compound	space group	case	theory	remark	formation energy [eV]
ordered In0.5Al0.5Sb	#115	neutral indium on the aluminum site (In_Al), under +1% of biaxial strain in the (001) plane, 32-atom cell, from the pure elements	PBEsol	-	0.05
Ga4SeS3	Pm	neutral Ga vacancy (site 4 of 4), 32-atom cell, from the pure elements	PBE+D4	doubtful: it includes the strain energy of another functional's geometry	2.92
CoAs2	P-1	neutral As-on-Co antisite, 36-atom cell, Co-rich	PBEsol	-	3.86
Sc4SeS5	-	neutral S vacancy (site 3 of 5) in a sheet, 30-atom cell, from the pure elements	LDA	doubtful: it includes the strain energy of another functional's geometry	2.67
Al2Se3 (aluminum selenide)	#9	neutral helium interstitial (He_i), 30-atom cell, Se-rich	PBEsol	-	0.58
hexagonal lanthanum oxide	#164	neutral oxygen monovacancy (V_O) (6-fold site), 30-atom cell, La-rich	LAK	doubtful: it includes the strain energy of another functional's geometry	0.60
InAlN2	R-3m	neutral In vacancy, 28-atom cell, from the pure elements	SevenNet-l3i5 (machine-learned potential)	-	2.35
ordered W0.5Mo0.5Te2	#11	neutral tungsten monovacancy (V_W), 24-atom cell, from the pure elements	r²SCAN	doubtful: it includes the strain energy of another functional's geometry	1.68